compound & space group & method & reflectivity (450 nm) [%] & reflectivity (550 nm) [%] & reflectivity (633 nm) [%] & reflectivity (650 nm) [%] \\
\hline
SrMg5Ga2 & Immm & r²SCAN & 68 & 64 & 65 & 64 \\